{"formula": "GaZn2Mn3", "sg": "#123", "xc": "revPBE", "density of states within about 0.2 eV of the Fermi level [states/eV per atom]": 0.664, "spin polarisation near the Fermi level [%]": -46.04, "largest spin moment on one atom [μB]": 3.060}